First-principles data

intermetallic La$_2$IrAu$_3$Al$_4$ (P$\bar{4}$m2, #115), neutral Ir antisite on the La site, pure-element reservoirs, 30-atom supercell by DFT (PBEsol) → energy of formation 4.2 eV
Ga$_6$P$_3$AsSb$_2$ (P3m1, #156), neutral Ga-site vacancy (site 1 of 6), pure-element reservoirs, 36-atom supercell by mBEEF (remark: doubtful: it includes the strain energy of another functional's geometry) → energy of formation 2.6 eV
Ir (C2/m), neutral Ir vacancy (site 2 of 2), 27-atom cell, from the pure elements by PET-OMAD-S (machine-learned potential) → energy of formation 1.7 eV
Sr$_3$Ga$_3$N$_5$ (strontium gallium nitride) (P$\bar{1}$, #2), neutral Ga-site vacancy (site 1 of 3), pure-element reservoirs, 44-atom supercell by DFT (r2SCAN) → energy of formation 5.4 eV
RbLiSiF6 (P312), neutral O interstitial, 27-atom cell, from the pure elements by SevenNet-l3i5 (machine-learned potential) → energy of formation 2.4 eV
Hf6RuGa2 (P-62m), neutral Ga vacancy, 27-atom cell, from the pure elements by PET-OMAD-S (machine-learned potential) → energy of formation 3.1 eV
Sn$_5$Ge$_7$ (tin germanide) (P3m1, #156), neutral Cu interstitial defect, supercell of 36 atoms, under tin-rich conditions by DFT (r2SCAN) (remark: doubtful) → energy of formation 1.4 eV
intermetallic Sr$_2$AuCu$_3$Sn$_4$ (P$\bar{4}$m2, #115), neutral Sn-site vacancy (site 1 of 3), pure-element reservoirs, 30-atom supercell by DFT (PBEsol) → energy of formation 1.5 eV
WSSe (Pm), neutral S vacancy (site 1 of 4), 24-atom cell, from the pure elements by r²SCAN+D3(BJ) → energy of formation 3.8 eV
Al$_8$PAs$_5$Sb$_2$ (Cm, #8), neutral As-site vacancy (site 4 of 5), pure-element reservoirs, 32-atom supercell by DFT (PBEsol) → energy of formation 3.5 eV
Ta3Ir5 (Cmmm), neutral Ir-on-Ta antisite (next to 10 Ir and 2 Ta), 32-atom cell, Ir-rich by PET-MAD-S 1.6 (machine-learned potential) → energy of formation -0.4 eV
In$_3$Ga$_2$P$_2$Sb$_3$ (C2, #5), neutral P-site vacancy, pure-element reservoirs, 30-atom supercell by PET-MAD-S 1.6 (machine-learned potential) → energy of formation 2.5 eV